DFT results

Within DFT (r2SCAN), the point defect S_O in monoclinic HfO2 [P21/c] (on the O site with 3 Hf neighbours at a mean 2.08 Å, net spin 1 μB at charge +5 and 0 μB at charge +4) (remark: it has rearranged away from the named sites; one charge is never the lowest (negative U); the same atoms are lower as another defect; an unsure charge correction; one charge would lose its carrier to a band; such values missed their lab check) is found to have a ħΩ (charge +5, +5/+4 configuration coordinate) of 30 meV, a structural relaxation energy of the q = +4 state from the atomic positions of the q = +5 state of 1.19 eV, an electron–phonon coupling strength (Huang–Rhys factor) in charge state +4, from the geometry of charge state +5 of 44, a ħΩ (charge +4, +5/+4 configuration coordinate) of 22 meV and a free-to-bound emission linewidth at 0 K (electron capture in charge state +5) of 0.48 eV.
Within r2SCAN + T-matrix and Boltzmann transport, the point defect Au_i in 3C-SiC (charge +1, no free-carrier scattering) (remark: this method missed its lab check on dopants that give free carriers; the defect's scattering is probably a little low) is found to have a κ_L at room temperature with 1 × 10¹⁷ defects/cm³ of 499 W m⁻¹ K⁻¹, a lattice thermal conductivity at room temperature for a defect concentration of 1 × 10¹⁸ cm⁻³ of 469 W m⁻¹ K⁻¹, a lattice thermal conductivity at room temperature for a defect concentration of 1 × 10¹⁹ cm⁻³ of 340 W m⁻¹ K⁻¹ and a lattice thermal conductivity at room temperature for a defect concentration of 1 × 10²⁰ cm⁻³ of 130 W m⁻¹ K⁻¹.
Within harmonic transition-state theory on RPBE//rev-vdW-DF2, CH3CH(CH3)NC(CH3)NC(CH)CH3(ads) → CH3CH(CH3)NCCH3(ads) + CH3C(CH)N(ads) on mixed-terminated (Al/Ni) NiAl(110) is found to have a 200 °C forward rate constant, log10(k/s⁻¹) of 0.4, a 300 °C forward rate constant, log10(k/s⁻¹) of 2.6, a 400 °C forward rate constant, log10(k/s⁻¹) of 4.2 and a log10 of the reverse rate constant in s⁻¹ at 300 °C, per site at unit coverages of 2.3.
Within transition-state theory on ωB97M-V//r2SCAN+rVV10, the reaction O-H* + HfCp2Cl2 → O-Hf(C5H5)2Cl* + HCl (HfCp2Cl2 = dichlorobis(cyclopentadienyl)hafnium) on amorphous Ta2O5 with 4.7 OH per nm² (1.27 nm² cell, gas at 10 Pa) (remark: r2SCAN+rVV10 missed its lab check on sticking probabilities; one patch of a glass that a learned potential made; the slab has a lower form; with estimated vibrations) is found to have a log10 of the net rate per site in s⁻¹ at 150 °C, ignoring competing reactions of 2.7, a log10 of the net rate per site in s⁻¹ at 250 °C, ignoring competing reactions of 3.8, a log10 of the net rate per site in s⁻¹ at 350 °C, ignoring competing reactions of 3.3 and a log10 of the net rate per site in s⁻¹ at 450 °C, ignoring competing reactions of 2.5.